First-principles data

optB88-vdW//rev-vdW-DF2 run on Ti(NH3)I* → TiI* + NH3* on N/Ti-terminated TiN(100) (remark: the same calculation in rev-vdW-DF2 missed its lab check) finished: activation energy (Ea) relative to the adsorbed reactant state = 0.53 eV
rev-vdW-DF2 run on dissociation of CHCHCHCH* into CHCHCCH* and H* on Si-terminated hexagonal MoSi2(10-11) (remark: this method missed its lab check) finished: activation energy (Ea) relative to the adsorbed reactant state = 0.83 eV
optB88-vdW//rev-vdW-DF2 run on reaction Ti(N(CH3)2)(Cp)* → Ti(N(CH3)2)* + (Cp)* on Si-terminated C49-TiSi2(021) (axes a < c < b) (remark: the same calculation in rev-vdW-DF2 missed its lab check) finished: activation energy (Ea) relative to the adsorbed reactant state = 1.47 eV
r2SCAN+rVV10//rev-vdW-DF2 run on the reaction CHNH* → HCN* + H* on Rh(111) (remark: the same calculation in rev-vdW-DF2 missed its lab check; the slab's lower magnetic state isn't used) finished: activation energy (Ea) relative to the adsorbed reactant state = 1.23 eV
r2SCAN+rVV10//rev-vdW-DF2 run on reaction AlH(N(CH3)2)2* → Al(N(CH3)2)2* + H* on Al/Ni-terminated NiAl(110) (remark: the same calculation in rev-vdW-DF2 missed its lab check) finished: activation energy (Ea) relative to the adsorbed reactant state = 0.20 eV, ETS relative to the gas-phase reactant = -2.86 eV
r2SCAN+rVV10//rev-vdW-DF2 run on SiCl3I_ad → SiCl3_ad + I_ad on IrSi (011) (Si-terminated, axes b < a < c) (remark: the same calculation in rev-vdW-DF2 missed its lab check) finished: activation energy (Ea) relative to the adsorbed reactant state = 0.44 eV, ETS relative to the gas-phase reactant = -0.25 eV
r2SCAN+rVV10//rev-vdW-DF2 run on reaction Ru(tmm)(CO)* → Ru(tmm)* + CO* on Ru(10-15), tmm: trimethylenemethane (remark: the same calculation in rev-vdW-DF2 missed its lab check) finished: activation energy (Ea) relative to the adsorbed reactant state = 0.25 eV
r2SCAN+rVV10//rev-vdW-DF2 run on reaction HCl* → Cl* + H* on Si-terminated CoSi2(111) precovered with 5.4 SiCl per nm², 1.12 nm² cell (remark: the same calculation in rev-vdW-DF2 missed its lab check on clean surfaces' barriers) finished: activation energy (Ea) relative to the adsorbed reactant state = 0.28 eV, Ea,rev (from separately adsorbed products) = 1.23 eV, ETS relative to the gas-phase reactant = -0.05 eV, TS energy shift, covered minus clean surface, gas-referenced = -0.05 eV
r2SCAN+rVV10//rev-vdW-DF2 run on dissociation of adsorbed Al(CH3)F2 into adsorbed Al(CH3)F and an adsorbed F atom on Al-terminated γ-TiAl(110) (remark: the same calculation in rev-vdW-DF2 missed its lab check; the slab's lower magnetic state isn't used) finished: activation energy (Ea) relative to the adsorbed reactant state = 0.73 eV, ETS relative to the gas-phase reactant = -1.45 eV
r2SCAN+rVV10//rev-vdW-DF2 run on the reaction MoO2Cl2* → MoO2Cl* + Cl* on Mo(111) (remark: the same calculation in rev-vdW-DF2 missed its lab check; the barrier may be too low, as DFT didn't follow the whole path; it probably has a faster way to split) finished: activation energy (Ea) relative to the adsorbed reactant state = 0.13 eV, ETS relative to the gas-phase reactant = -6.70 eV
rev-vdW-DF2 run on *SiClN(C(CH3)(NCH3))(CH3) → *SiN(C(CH3)(NCH3))(CH3) + *Cl on NiSi(111) (Ni/Si-term.) (remark: this method missed its lab check; the surface itself rearranges) finished: activation energy (Ea) relative to the adsorbed reactant state = 0.12 eV
RPBE//rev-vdW-DF2 run on CH3C(CH)OH(ads) → CH3C(CH)O(ads) + H(ads) on Si-terminated NiSi2(111) finished: activation energy (Ea) relative to the adsorbed reactant state = 1.00 eV
rev-vdW-DF2 run on reaction Al(acac)(CH3)2* → Al(acac)(CH3)* + CH3* on Al/Sc-terminated Al3Sc(111), acac: acetylacetonate (remark: this method missed its lab check) finished: activation energy (Ea) relative to the adsorbed reactant state = 0.91 eV, ETS relative to the gas-phase reactant = -0.60 eV
rev-vdW-DF2 run on surface reaction CH3CH(CH2)CH3_ads → CH3CH(CH2)CH2_ads + H_ads on IrAl(110), Al/Ir termination (remark: this method missed its lab check) finished: activation energy (Ea) relative to the adsorbed reactant state = 0.47 eV
optB88-vdW//rev-vdW-DF2 run on MoO(NH2)Cl3* → MoO(NH2)Cl2* + Cl* on the Mo/N-terminated β-Mo2N(001) surface (remark: the same calculation in rev-vdW-DF2 missed its lab check) finished: activation energy (Ea) relative to the adsorbed reactant state = 0.15 eV
rev-vdW-DF2 run on splitting of an adsorbed C2H4 molecule into 2 CH2 adspecies on Ir(211) (remark: this method missed its lab check) finished: activation energy (Ea) relative to the adsorbed reactant state = 1.06 eV, ETS relative to the gas-phase reactant = -0.95 eV
r2SCAN+rVV10//rev-vdW-DF2 run on the reaction CH2C* → CHC* + H* on N-terminated ε-TaN(10-11) (remark: the same calculation in rev-vdW-DF2 missed its lab check) finished: activation energy (Ea) relative to the adsorbed reactant state = 0.56 eV
optB88-vdW//rev-vdW-DF2 run on surface decomposition of CH3CH2CH2CH* to CH3CH2CH2C* + H* on the Al termination of θ-CuAl2(001) (remark: the same calculation in rev-vdW-DF2 missed its lab check; the surface itself rearranges) finished: activation energy (Ea) relative to the adsorbed reactant state = 1.35 eV
RPBE//rev-vdW-DF2 run on BH2N(CH3)2(a) → BHN(CH3)2(a) + H(a) on the W(110) facet finished: activation energy (Ea) relative to the adsorbed reactant state = 0.39 eV, ETS relative to the gas-phase reactant = -1.20 eV
rev-vdW-DF2 run on CCN(ads) → C2(ads) + N(ads) on Al-terminated Al3Ti(110) (remark: this method missed its lab check) finished: activation energy (Ea) relative to the adsorbed reactant state = 1.47 eV
rev-vdW-DF2 run on bond scission of adsorbed SiF3CH3 that gives CH3* and SiF3* on Si-terminated WSi2(112) with the tetragonal crystal structure (remark: this method missed its lab check) finished: activation energy (Ea) relative to the adsorbed reactant state = 1.49 eV, ETS relative to the gas-phase reactant = 1.20 eV
r2SCAN+rVV10//rev-vdW-DF2 run on reaction SiN* → N* + Si* on Si-terminated MnP-type RhSi(011) (axes b < a < c) (remark: the same calculation in rev-vdW-DF2 missed its lab check) finished: activation energy (Ea) relative to the adsorbed reactant state = 1.48 eV
rev-vdW-DF2 run on the reaction C2H2* → CHC* + H* on Si-terminated TiSi(210) (axes b < c < a) (remark: this method missed its lab check) finished: activation energy (Ea) relative to the adsorbed reactant state = 1.34 eV, ETS relative to the gas-phase reactant = -1.24 eV
RPBE//rev-vdW-DF2 run on reaction Pt(CH3)2(cod)* → Pt(cyclo[CH2CH2CHCHCH2CHCHCH])(CH3)2* + H* on Si-terminated PtSi(011) (axes b < a < c), cod: 1,5-cyclooctadiene (remark: it probably has a faster way to split) finished: activation energy (Ea) relative to the adsorbed reactant state = 1.32 eV, ETS relative to the gas-phase reactant = 1.10 eV